Calculated properties

| Crystal | Symmetry | Case | Method | Remark | Result | experiment |
|---|---|---|---|---|---|---|
| KNO2 | C2 | - | RPA@r²SCAN | doubtful: it includes the strain energy of another functional's geometry | ΔE_f -1.0 eV atom⁻¹ | KNO2 (orthorhombic): formation enthalpy = -369.82 kJ/mol (298.15 K) |
| Mo3In | Cmmm | - | r2SCAN | - | density 9.900 g cm⁻³; mean nearest-neighbour (NN) spacing 2.707 Å; unit cell dimension a 3.226 Å; cell length b 4.623 Å; unit cell dimension c 9.058 Å; ⟨d⟩ from the Mo site to its 14 NNs 2.966 Å | - |
| CaInSiH | P3m1 | - | LDA | - | single-crystal elastic constant C33 65.78 GPa; single-crystal elastic constant C44 34.00 GPa; ν_H 0.231; longitudinal acoustic velocity (polycrystalline average) 4.982 km/s; aggregate shear-wave velocity V_S 2.949 km/s; Debye temperature from elastic constants 368.0 K | - |
| Ga5In3P8 | P3m1 | - | r2SCAN | - | lowest zone-center optical phonon frequency (negative if imaginary) 33.10 cm^-1 | - |
| Rh2Ni3 | Immm | biaxially strained by -1% in the (100) plane | HSE03 | - | volume 12 A^3/atom | - |
| BaCrF6 | R-3m | 4 GPa | PBEsol | - | net magnetic moment μ 0.2 μB per atom | - |
| HgZn3STe3 | P3m1 | +2.4% biaxial strain in the (10-10) plane, other dimensions held | Stillinger-Weber (force field) | without LO-TO splitting | highest Γ-point phonon frequency 382 cm^-1 | - |
| InAlS3 | R3c | -4.5% uniaxial strain parallel to [0001] | r2SCAN | - | calculated smallest valence-to-conduction band gap at the same k-point 2.436 eV | - |
| Ir2Cu2Pd | C2/m | - | PET-MAD-S 1.6 (machine-learned potential) | - | largest normal-mode wavenumber at the simulation cell's Brillouin-zone center 256.3 cm^-1; ΔH_mix relative to Ir2Pd3 (R-3m) and Ir2Cu3 (R-3m) -56.35 meV/atom | - |
| KAu2SbSe4 | I-42m | on the lattice of KAg2SbSe4 | PET-OMat-S (machine-learned potential) | - | lowest zone-center optical phonon frequency (negative if imaginary) -40.62 cm^-1 | - |
| PdRh2 | P-3m1 | - | SCAN | - | volume 14 A^3/atom | - |
| NbMoV4 | I-4m2 | - | PET-OMat-S (machine-learned potential) | - | volume 15 A^3/atom | - |